Formula & Space group & Theory & me* [m₀] \\
\hline
trigonal CdMg5S4Te2 & P3m1, no. 156 & DFT (r2SCAN) & 0.27 \\